First-principles data

Crystal; Symmetry; Theory; E_form [eV per atom]
MgGeN2; I-42d, no. 122; r²SCAN+rVV10; -0.76